Calculations on a freestanding sheet of At2 Pb1 (two layers, turned 180°, At over At) with r²SCAN+rVV10 yield a binding energy of the two layers of 0.115 J/m².
With PET-OMAD-S+D3(BJ) (machine-learned potential), we obtain for a freestanding sheet of NiO2 (nickel dioxide) (two layers, parallel, O over Ni) a binding energy of the two layers of 0.402 J/m².